Q: What does DFT-PBEsol give for a single Ir adatom on Pd(100)?
A: The d(ad–Pd), shortest, most stable site is 2.49 Å, the zad − z_top(clean) at the lowest-energy site is 1.48 Å, the Bader charge at the most stable site is -0.01 e and the adatom spin moment magnitude (Hirshfeld) at the preferred adsorption site is 1.25 Bohr magnetons.